Simulation summary

At the r2SCAN level, trigonal Ta2Ca4O9 (space group P-3c1) (remark: without LO-TO splitting) shows an ω_max(Γ) of 774 cm-1.
According to r2SCANh, monoclinic Ca7C3N6F8 (space group P2_1/m) has a static dielectric constant ε_0 of 7.7.
According to HSE06, monoclinic CsTaO3 (caesium tantalate) (space group P2_1/c) has an a-axis lattice thermal conductivity at room temperature (BTE, HSE06) of 1.35 W/m·K, a lattice thermal conductivity κ_b at room temperature from HSE06 BTE calculations of 0.52 W/m·K, a κ_L along c at room temperature (HSE06, phonon BTE) of 0.44 W/m·K, a thermal-conductivity-weighted median phonon mean free path at room temperature from HSE06 BTE calculations of 3.1 nm, a HSE06-BTE average κ_lat at room temperature with no isotope scattering of 0.77 W/m·K and a relative weight of the four-phonon channel in the scattering of phonons that carry heat, from HSE06-based Boltzmann transport at room temperature of 11.3 %.
According to LDA, at 0 K, by one route, orthorhombic Sb2O3 (diantimony trioxide) (space group Iba2) has a spontaneous polarisation of 5.0 μC/cm2.
According to r2SCAN, monoclinic BaPTe3 (space group P2_1/c) has a compression modulus of 23 GPa.
According to r2SCAN, trigonal Al5RhB6O18 (space group P-3) has a volume of 8.1 Å3/atom.
At the r2SCAN+U level, Mg3NiSi2O8 (space group R-3m) shows a computed band gap E_g of 3.79 eV.
At the r2SCAN level, tetragonal Sr2TeF2 (space group I4/mmm) shows a vertical energy gap from the conduction band edge to the next band up of 0.60 eV, a minimum splitting between the top two valence bands near the VBM of 1.20 eV, a hole effective mass in the lightest direction of 0.44 mₑ, a magnitude of the exchange splitting of the valence band edge of 0.00 eV and a vertical energy spacing from the valence band edge to the next band below of 1.30 eV.
At the Meep, on r2SCAN+U with the gap of HSE06 level, Cu3Co2AlO6 (space group P-3m1) (gap: HSE06, wavelength: 248, period: 100, width: 27, height: 150) shows an extinction ratio of the wire-grid polariser at a wavelength of 248 nm of 47.4 dB and a wire-grid transmission for the passed polarisation at 248 nm of 50 %.
According to r2SCANh, Rb3Lu5Ta2O14 (space group Cmcm) has a computed band gap E_g of 5.18 eV.
At the r2SCAN+rVV10 level, trigonal HgBS (space group P-3m1) shows a heat of formation of -0.29 eV/atom.
At the DD-r2SCANH with spin-orbit coupling level, trigonal CuSi2P3 (space group P3_1) shows a computed band gap E_g of 0.71 eV.